Computed values

[r2SCAN+rVV10] GaMe3 adsorbed on Pt(111), with a quarter layer of O in fcc hollows (2×2), undissociated, 0.94 molecules/nm² (remark: at best metastable, as a reacted form is lower in r2SCAN+rVV10): shortest bond from adsorbate Ga to surface O = 2.12 Å, largest change in Ga-C bond length on adsorption = 0.050 Å, largest change in C-H bond length on adsorption = 0.030 Å